Calculated properties

Q: What does RPBE//r²SCAN+rVV10 give for the removal of one surface atom as SiBr4(g) on Si(100) slab with Br surface coverage of 10.2 atoms per square nanometre, built from the bare p(2×2) surface with buckled dimers (1.18 nm² cell) (remark: not checked against measurements; a rebuilt layer, which a real surface needn't reach; an upper bound)?
A: The ΔE_removal at the most favorable site found, with any ligands drawn from the surface is -0.80 eV.

Q: What does RPBE//r²SCAN+rVV10 give for the removal of one surface atom as Cu(g) on Cu(111) + 13.7 O/nm² (adsorbed on the bare surface) (0.66 nm² cell) (remark: not checked against measurements; a rebuilt layer, which a real surface needn't reach; an upper bound)?
A: The ΔE_removal at the most favorable site found, with any ligands drawn from the surface is 3.22 eV.

Task: estimate the rev-vdW-DF2//r²SCAN+rVV10 result for the removal of one surface atom as Al(g) on initially bare Al(110), after adsorbing 1.1 I per nm² (0.90 nm² cell) (remark: not checked against measurements; an upper bound).
Answer: ΔE_removal at the most favorable site found, with any ligands drawn from the surface 3.43 eV